Within DFT (r2SCAN), a Ga atom (bonded to 5 O at 1.90 to 2.11 Å) in melt-quenched amorphous InGaZnO₄ (quench rate 270 K/ps) (melt-quench model no. 4, without defects) (remark: such values missed their lab check; a learned potential made the glass) is found to have a C_Q (e²qQ/h) of ⁷¹Ga of -11.1 MHz and a quadrupolar asymmetry of 0.33.
A Ga atom (bonded to 5 O; 2.47 Å from the defect) at an O vacancy holding two H (charge +2; as one H on metal and a hydroxyl; the missing O was bonded to 1 In, 1 Ga and 2 Zn; nearest metals Ga at 1.7 Å, Zn at 2.1 Å, Zn at 2.3 Å, In at 2.8 Å and Ga at 3.5 Å) in non-crystalline In–Ga–Zn oxide with [In]:[Ga]:[Zn] = 1:3:2 was studied in DFT (r2SCAN) (remark: such values missed their lab check; a learned potential made the glass), where its C_Q (e²qQ/h) of ⁷¹Ga equals -13.8 MHz and its quadrupolar asymmetry equals 0.61.
A Ga atom (bonded to 4 O; 3.41 Å from the defect) at interstitial H (charge +1; as a hydroxyl; nearest metals Ga at 2.4 Å, Zn at 2.5 Å, Ga at 2.5 Å, Ga at 2.8 Å and In at 2.9 Å) in non-crystalline In–Ga–Zn oxide with [In]:[Ga]:[Zn] = 2:2:1 was studied in HSE06 on r²SCAN geometries (remark: such values missed their lab check; a learned potential made the glass; includes a lasting rearrangement of the glass), where its C_Q (e²qQ/h) of ⁷¹Ga equals -15.0 MHz.
Within HSE06 on r²SCAN geometries, a Ga atom (bonded to 4 O; 3.58 Å from the defect) at interstitial H (charge +1; as a hydroxyl; nearest metals Ga at 2.4 Å, In at 2.6 Å, Ga at 2.9 Å, In at 3.0 Å and In at 3.2 Å) in amorphous In-Ga oxide (In:Ga = 1:1) (remark: such values missed their lab check; a learned potential made the glass) is found to have a C_Q (e²qQ/h) of ⁷¹Ga of -9.4 MHz.
Within HSE06 on r²SCAN geometries, a Ga atom (with a share of the trapped electrons; neighbours O at 1.86, 1.87 and 1.90 Å; nearest metal In at 2.66 Å; 3.66 Å from the defect) at an O vacancy holding one H (charge -1; as H on metal; the missing O was bonded to 2 In and 1 Ga; nearest metals Ga at 1.7 Å, In at 2.1 Å, Zn at 2.7 Å, In at 3.4 Å and Zn at 3.5 Å) in non-crystalline In–Ga–Zn oxide with [In]:[Ga]:[Zn] = 4:2:3 (remark: such values missed their lab check; a learned potential made the glass; it may ionize in a larger cell; metals trap two of the electrons, and in HSE06 such forms are almost never as stable as charge +1; includes a lasting rearrangement of the glass) is found to have a C_Q (e²qQ/h) of ⁷¹Ga of 20.2 MHz and a quadrupolar asymmetry of 0.65.
A Ga atom (bonded to 4 O; 3.29 Å from the defect) at an O vacancy holding one H (charge -1; as H on metal; the missing O was bonded to 1 Ga and 3 Zn; nearest metals Ga at 1.5 Å, Zn at 1.7 Å, Zn at 1.8 Å, Zn at 2.0 Å and Ga at 3.3 Å) in a-GaZnO (Ga:Zn = 1:1) was studied in LAK on r²SCAN geometries (remark: such values missed their lab check; a learned potential made the glass; metals trap two of the electrons, and in HSE06 such forms are almost never as stable as charge +1), where its C_Q (e²qQ/h) of ⁷¹Ga equals -25.0 MHz.
A Ga atom (with a share of the trapped electrons; neighbours O at 1.95, 1.97 and 1.98 Å; nearest metal Ga at 2.46 Å; 2.45 Å from the defect) at an O vacancy holding one H (charge -1; as H on metal; the missing O was bonded to 3 Ga; nearest metals Ga at 1.7 Å, Ga at 1.8 Å, Ga at 2.5 Å, Ga at 3.0 Å and Ga at 3.7 Å) in amorphous Ga₂O₃ (a-Ga₂O₃) was studied in LAK on r²SCAN geometries (remark: such values missed their lab check; a learned potential made the glass; metals trap two of the electrons, and in HSE06 such forms are almost never as stable as charge +1), where its C_Q (e²qQ/h) of ⁷¹Ga equals 25.7 MHz and its quadrupolar asymmetry equals 0.42.
A Ga atom (bonded to 4 O; 3.35 Å from the defect) at an O vacancy holding two H (charge 0; as two H on metals; the missing O was bonded to 1 In and 2 Ga; nearest metals Ga at 2.1 Å, Ga at 2.4 Å, In at 2.5 Å, Ga at 2.9 Å and Ga at 3.3 Å) in non-crystalline In–Ga–Zn oxide with [In]:[Ga]:[Zn] = 1:4:1 was studied in DFT (r2SCAN) (remark: such values missed their lab check; a learned potential made the glass; the sign means little, as η is near 1), where its C_Q (e²qQ/h) of ⁷¹Ga equals -17.9 MHz and its quadrupolar asymmetry equals 0.99.
Within HSE06 on r²SCAN geometries, a Ga atom (bonded to 4 O at 1.83 to 1.87 Å) in amorphous In-Ga-Zn oxide (In:Ga:Zn = 2:1:1) (defect-free, quenched sample 5) (remark: such values missed their lab check; a learned potential made the glass) is found to have a C_Q (e²qQ/h) of ⁷¹Ga of 12.7 MHz.
Within HSE06 on r²SCAN geometries, a Ga atom (bonded to 4 O at 1.79 to 1.90 Å) in non-crystalline In–Ga–Zn oxide with [In]:[Ga]:[Zn] = 1:1:4 (melt-quench model no. 4, without defects) (remark: such values missed their lab check; a learned potential made the glass; the sign means little, as η is near 1) is found to have a C_Q (e²qQ/h) of ⁷¹Ga of 15.0 MHz.
Within LAK on r²SCAN geometries, a Ga atom (bonded to 4 O at 1.81 to 1.91 Å) in amorphous In-Ga-Zn oxide (In:Ga:Zn = 1:3:6) (defect-free, quenched sample 1) (remark: such values missed their lab check; a learned potential made the glass) is found to have a C_Q (e²qQ/h) of ⁷¹Ga of -16.0 MHz.
Within DFT (r2SCAN), a Ga atom (bonded to 5 O; 2.39 Å from the defect) at interstitial H (charge +1; as a hydroxyl; nearest metals Ga at 2.4 Å, Ga at 2.4 Å, Zn at 2.4 Å, Ga at 2.7 Å and Zn at 2.9 Å) in non-crystalline In–Ga–Zn oxide with [In]:[Ga]:[Zn] = 1:2:1 (remark: such values missed their lab check; a learned potential made the glass; the sign means little, as η is near 1) is found to have a C_Q (e²qQ/h) of ⁷¹Ga of -4.9 MHz and a quadrupolar asymmetry of 0.91.
A Ga atom (bonded to 4 O; 3.71 Å from the defect) at an O vacancy holding one H (charge -1; as H on metal; the missing O was bonded to 3 Ga; nearest metals Ga at 1.9 Å, Ga at 2.0 Å, Ga at 2.6 Å, Ga at 3.2 Å and Ga at 3.4 Å) in amorphous In-Ga oxide (In:Ga = 1:5) was studied in LAK on r²SCAN geometries (remark: such values missed their lab check; a learned potential made the glass; metals trap two of the electrons, and in HSE06 such forms are almost never as stable as charge +1), where its C_Q (e²qQ/h) of ⁷¹Ga equals -15.7 MHz.
Within HSE06 on r²SCAN geometries, a Ga atom (bonded to 4 O; 3.43 Å from the defect) at an O vacancy (charge 0; the missing O was bonded to 1 Ga and 2 Zn; nearest metals Ga at 1.6 Å, Zn at 1.7 Å, Zn at 1.8 Å, In at 3.0 Å and Ga at 3.4 Å) in non-crystalline In–Ga–Zn oxide with [In]:[Ga]:[Zn] = 5:1:3 (remark: such values missed their lab check; a learned potential made the glass) is found to have a C_Q (e²qQ/h) of ⁷¹Ga of -10.9 MHz.
A Ga atom (bonded to 4 O at 1.83 to 1.92 Å) in a-GaZnO (Ga:Zn = 2:1) (melt-quench model no. 2, without defects) was studied in r²SCAN with semicore states (remark: such values missed their lab check; a learned potential made the glass), where its C_Q (e²qQ/h) of ⁷¹Ga equals 37.2 MHz.
A Ga atom (bonded to 4 O at 1.84 to 1.87 Å) in amorphous In-Ga oxide (In:Ga = 3:1) (defect-free, quenched sample 3) was studied in LAK on r²SCAN geometries (remark: such values missed their lab check; a learned potential made the glass), where its C_Q (e²qQ/h) of ⁷¹Ga equals 11.2 MHz.